Simulation summary

Formula & Space group & Theory & Total magnetic moment per atom [μB per atom] \\
\hline
orthorhombic zinc chromium vanadium oxide ZnCrVO$_{4}$ & Imma & r2SCAN+U & 0.14 \\